| Compound | Space group | Theory | Calculated band gap [eV] | observed |
|---|---|---|---|---|
| tetragonal Fe1 Pt5 | No. 123 | r2SCAN | 0.00 | - |
| trigonal F6 Mg1 Sn1 Zn1 | No. 149 | HSE06 | 4.97 | - |
| tetragonal cobalt(II) telluride (CoTe) | No. 129 | HSE06 | 0.00 | - |
| orthorhombic C5H2AgN5 | Pna21 | HSE06 | 3.16 | - |
| guyanaite (chromium oxyhydroxide) | No. 31 | HSE06 | 4.35 | CrO(OH) (phase not stated): optical gap 3.0 eV (n-type inner layer of passive film on Cr, pH 8.5 buffer, photocurrent spectroscopy) |
| tetragonal Ca1 Eu1 K2 Sb2 | No. 115 | HSE06 | 1.85 | - |
| monoclinic Ba1 F6 Te1 | No. 14 | HSE06 | 6.65 | - |
| hexagonal In1 Se2 Ti1 | No. 187 | HSE06 | 0.00 | - |
| rhombohedral Cu2 Sn1 Sr1 | No. 166 | HSE06 | 0.00 | - |
| CaSe | R3m | HSE06 | 3.12 | CaSe (phase not stated): band gap 3.85 eV (2 K, indirect, X-Γ) |
| BiCuPdSe3 | P212121 | r2SCAN | 0.48 | - |
| monoclinic Cl6 Ge2 Na1 Tl1 | No. 15 | r²SCAN+rVV10 | 3.51 | - |